In4Al2NAs5 [No. 6] was studied in MACE-MPA-0 (machine-learned potential), where its elastic Debye temperature equals 259.7 K.
ordered Sn0.125Ge0.75Si0.125 [No. 156] was studied in DFT (PBEsol), where its volume equals 23.8 Å³ per atom.
InAlS3 [No. 36] was studied in r2SCAN+D3(BJ), where its lowest optical phonon at the zone centre (negative if imaginary) equals 46.11 cm⁻¹.
Within SevenNet-0 (machine-learned potential), ZnMn3Te4 [No. 160] (remark: not the ground state) is found to have a lowest optical phonon at the zone centre (negative if imaginary) of 21.74 cm⁻¹.
dititanium carbide [No. 164] was studied in r2SCAN meta-GGA, where its volume equals 13.3 Å³ per atom.
Within vdW-DF-cx, Sr2ZnAl3 [No. 8] is found to have a density of states within about 0.2 eV of the Fermi level of 0.426 states/eV per atom.
Within r2SCAN+rVV10, ordered Bi2Se0.5Te2.5 [No. 166] (-1.6% uniaxial strain along [1-100]) is found to have an energy relative to the unstrained cell of 1.481 meV/atom and a uniaxial stress, positive in tension of -0.866 GPa.
Within TM, Au3Ag3Sn2 [P-6m2] is found to have a calculated band gap of 0.00 eV.